Simulation summary

Compound, Symmetry, System, Method, Remark, Result
SiH2⁻ formation through loss of neutral C2H4 in DEA to gaseous SiH2(C2H4), -, -, B2GP-PLYP-D3(BJ)//ωB97X-D3(BJ), not checked against measurements, thermodynamic threshold (T = 0 K) 0.89 eV
Rh_Ta in a-Ru50Ta50, -, mean value over the sites sampled, DFT-r2SCAN, not checked against measurements; a learned potential made the glass; only 2 sites gave a value; sites were chosen for an easy hop of the host's atom, attractive interaction energy with a neighbouring Ta vacancy (negative if repulsive) -0.05 eV; migration barrier into a neighboring Ta vacancy 1.37 eV
"clean Si(001)-2x1, Bi top layer", -, "reaction 2 Bi (top layer) → Bi2(g) + a dimer vacancy (desorption of a group V dimer) at the two atoms of one dimer (bare Bi and bare Bi), in-plane supercell area 2.36 nm²", rev-vdW-DF2//r2SCAN+rVV10, not checked against measurements; for the first to leave a perfect terrace; its electronic state is in doubt, "overall reaction energy, products separated 3.14 eV"
corundum (Al2O3), -, "substitutional germanium impurity at the aluminum site (Ge_Al), charge -2, spin 1/2, about C3 symmetry, nucleus: O with 4 Al at 1.87 to 1.99 Å, 2.86 Å from the atom with the most spin, mean of 3 alike", DFT-HSE06, this charge is never the stable one, atomic p spin population ρ_p (PAW sphere) 0.024 electrons
rutile SnO2, -, substitutional nitrogen impurity at the oxygen site (N_O), DD-RSH-CAM, the host's gap may be too wide; this method missed its lab check, E(0/−) - E_VBM 3.68 eV; E_CBM - E(0/−) 0.46 eV
gas-phase ion-pair formation e⁻ + ZrF3(NMe2) → ZrF2(NMe2)⁺ + F⁻ + e⁻, -, -, ωB97M-V//ωB97X-D3(BJ), not checked against measurements, thermodynamic threshold (T = 0 K) 9.99 eV
Mo3B2, P4/mbm, "monocrystalline with (110) top facet, current flow along [001], zero surface specularity", r2SCAN + a Boltzmann size-effect model, not checked against measurements; its bulk resistivity comes from a calculation that missed its lab check, "line resistivity at 295 K (5 nm CD, aspect ratio 1) 51.0 uOhm cm; line resistivity at 295 K (10 nm CD, aspect ratio 1) 38.9 uOhm cm; line resistivity at 295 K (20 nm CD, aspect ratio 1) 32.9 uOhm cm"
adsorbate-free Ge(001)-(2×1), -, "reaction GaCl3(g) → GaCl2* + Cl* (dissociative adsorption; the two halves go to opposite ends of two neighbouring dimers) at whichever two nearby dimer atoms give the lowest path (bare Ge and bare Ge), in-plane supercell area 2.56 nm²", r2SCAN+rVV10, -, TS distance between the Ga and Ge atoms that become bonded 2.54 Å; TS distance between the Cl and Ge atoms that become bonded 2.38 Å; transition-state interatomic distance of the Ga–Cl bond broken in the reaction 2.55 Å; lower bound on the magnitude of the imaginary frequency at the transition state 13 1/cm
polar o-Hf0.5Zr0.5O2 with 6.25% of the cations replaced by Ga and 1.56% of the O sites left vacant as compensation, -, "Hf15Zr15Ga2O63 SQS (one configuration), (001) film, in-plane strain -1% biaxial, single domain, long axis labelled 1, polarization axis labelled 3 with its sense taken from the fluorite parent", r2SCAN+rVV10, not checked against measurements, piezoelectric coefficient e33 -0.86 C m⁻²; piezoelectric coefficient e31 -0.92 C m⁻²; piezoelectric coefficient e32 -1.56 C m⁻²; piezoelectric coefficient e15 -0.07 C m⁻²; piezoelectric coefficient e24 0.93 C m⁻²
alpha-quartz SiO2, P3221, "oxygen self-interstitial (O_i), ground-state configuration in each charge state", DFT-HSE06, not checked against measurements, "formation energy change ΔE_form at the VBM for defect charge -2 and a -1.5% hydrostatic change in cell volume 89 meV; formation energy change ΔE_form at the VBM for defect charge -2 and a +1.5% hydrostatic change in cell volume -91 meV; ΔE_form (-2% biaxial strain, (001) plane, q = -2, E_F at VBM) 344 meV; ΔE_form (+2% biaxial strain, (001) plane, q = -2, E_F at VBM) -362 meV; formation enthalpy change of the defect in charge state -2 with uniaxial loading along [100] to -1% strain, preferred orientation, Fermi energy at the valence-band edge 73 meV; formation enthalpy change of the defect in charge state -2 with uniaxial loading along [100] to +1% strain, preferred orientation, Fermi energy at the valence-band edge -109 meV"
bare Si(100) p(2×2) surface with tilted dimers, -, "B atom (in B2H6; bonded to 3 H, and to Si of the surface) of reacted B2H6 (rearranged), areal coverage of 0.85 per square nanometer", PBEsol ΔSCF on r2SCAN+rVV10 geometries, not checked against measurements; other products may be lower, ΔBE(B 1s) vs. B bonded to 4 H and B in B2H6(g) -3.39 eV
amorphous InGaZnO4 (cooled at 3 K/ps), -, "In atom (bonded to 6 O; to 5 O without the defect; 3.66 Å from the defect) at interstitial H (charge -1; as a hydroxyl; nearest metals Zn at 2.5 Å, Zn at 2.6 Å, Ga at 2.7 Å, Zn at 2.8 Å and Ga at 3.2 Å)", DFT-r2SCAN, "such values missed their lab check, which had only other elements; a learned potential made the glass; metals trap two of the electrons, and in HSE06 such forms are almost never as stable as charge +1; includes a lasting rearrangement of the glass", ¹¹⁵In quadrupolar coupling constant C_Q 234 MHz; electric field gradient asymmetry parameter 0.65
pseudomorphic Co overlayer on V(110), -, -, RPBE, the same calculation in r2SCAN+rVV10 missed its lab check on wetting, "energy change per atom on transferring metal from its unstrained bulk to monolayer 1 (negative when it wets) -0.25 eV; ΔE_f (ML 2) per atom vs. unstrained bulk metal 0.21 eV; formation energy of the first monolayer per unit area, from the bulk metal and the bare substrate -0.62 J/m2; energy released per atom on forming the first monolayer from free gas-phase atoms (positive if exothermic) 4.60 eV; first-monolayer subsurface energy relative to the surface overlayer, per atom (negative if burial is favoured) 0.32 eV"
gaseous ReH, -, name: rhenium monohydride, binary-encounter-Bethe (BEB) theory on Hartree-Fock orbitals with an ωB97M-V threshold, not checked against measurements; Hartree-Fock's electronic state may differ from DFT's, "σ_ion (total, electron impact, 8 eV) 0.0900 Å²; σ_ion (total, electron impact, 10 eV) 0.553 Å²; σ_ion (total, electron impact, 12 eV) 1.10 Å²; σ_ion (total, electron impact, 15 eV) 2.19 Å²; σ_ion (total, electron impact, 20 eV) 3.74 Å²; σ_ion (total, electron impact, 30 eV) 5.37 Å²"
Co(iPr-amd)2 adsorbed on Si-terminated CoSi2(111), -, "iPr-amd: N,N'-diisopropylacetamidinate", RPBE//rev-vdW-DF2, "the same calculation in rev-vdW-DF2 missed its lab check; may be bound too weakly, as this method favours another spin", "surface binding energy of the adsorbate, E_b (negative if bound) 0.87 eV; ΔE_form (ref. Co(s), CH4(g), NH3(g), H2(g)) 19.31 eV"
PdSi, Pnma, "off-stoichiometric, +0.2 at.% Pd", PBEsol + dilute-defect thermodynamics, the same calculation in r2SCAN missed its lab check on diffusion in compounds, "effective diffusion activation energy, Si vacancy mechanism, c direction, 300 °C, including vacancy formation and migration 1.40 eV; apparent activation energy for diffusion parallel to c by the Pd interstitial mechanism at 300 °C, formation and migration energies combined 2.82 eV; apparent activation energy for diffusion parallel to c by the Si interstitial mechanism at 300 °C, formation and migration energies combined 4.21 eV"
reaction Ti(CH3CH(CH3)O)4(g) + 3/2 [AlH(CH3)2]2(g) → Al3Ti(s) + 4 CH3C(CH3)O(g) + 3/4 C2H4(g) + 2 H2(g) + 9/2 CH4(g), -, -, RPBE//rev-vdW-DF2, "this method missed its lab check, putting depositions too far uphill", "electronic energy of reaction 2.81 eV; thermodynamic driving force as ΔG of reaction at 200 °C, each gas at 1 bar -3.24 eV; thermodynamic driving force as ΔG of reaction at 300 °C, each gas at 1 bar -4.39 eV; thermodynamic driving force as ΔG of reaction at 400 °C, each gas at 1 bar -5.51 eV"
Ru(0001) with 1.0 F per nm² on its terrace, -, "etch step *RuOF2 + *F → RuOF3(g) (the Ru is an adatom, and takes F from the terrace), 1.01 nm² cell", RPBE//r2SCAN+rVV10, not checked against measurements; a structure isn't fully relaxed; its electronic state is in doubt, barrier height 0.57 eV; reverse barrier from an intermediate 0.04 eV
isolated neutral Cd–Bi diatomic system, -, "lowest electronic state found, classical scattering, repulsive part of the potential, Cd projectile on a stationary Bi target, lab-frame energy", scalar-relativistic r2SCAN, not checked against measurements, nuclear stopping power per unit atomic number density at 154 eV 412 eV Å²; nuclear stopping power per unit atomic number density at 461 eV 820 eV Å²; nuclear stopping power per unit atomic number density at 1538 eV 1580 eV Å²; nuclear stopping power per unit atomic number density at 4614 eV 2660 eV Å²
near-interface H interstitial at coherently strained Al0.25Ga0.75N on GaN(0001), -, "2.5 Å into the Al0.25Ga0.75N from interface 1, the Ga face, (0001), of GaN against Al0.25Ga0.75N, bonded to 1 Ga + 1 N at charge +1, bonded to 1 Al + 2 Ga at charge -1", HISS, one site in one model; one charge is only metastable; its depth differs with its charge; the same calculation in HSE06 missed its lab check, thermodynamic charge transition level ε(+1/0) referenced to the GaN valence band maximum 4.20 eV
gaseous N2, -, name: nitrogen, CCSD(T)//ωB97X-D3(BJ), -, vertical ionization energy 15.59 eV; ionization energy (adiabatic) 15.54 eV
Ir, Fm-3m, "free-standing 0.89 nm thick (111) film, 4 atomic layers", PBEsol on rescaled r2SCAN geometries, not checked against measurements, per-atom excess energy E_exc vs. bulk (0 K) 0.522 eV atom⁻¹; (E − E_bulk)/A at 0 K (A the nominal surface area) 2.63 J/m2
a-In–Ga–Zn–O with cation ratio In:Ga:Zn = 4:1:1, -, "O atom (bonded to 3 In; 3.29 Å from the defect) at an O vacancy (charge 0; the missing O was bonded to 1 In, 1 Ga and 2 Zn; nearest metals Ga at 1.6 Å, In at 1.7 Å, Zn at 2.4 Å, Zn at 2.5 Å and Zn at 3.5 Å)", LAK on r2SCAN geometries, such values missed their lab check; a learned potential made the glass, ¹⁷O quadrupolar coupling constant C_Q 5.19 MHz
gas-phase dissociation TeMeBr⁻ → TeMe + Br⁻, -, -, ωB97M-V//ωB97X-D3(BJ), not checked against measurements, 0 K dissociation energy 0.45 eV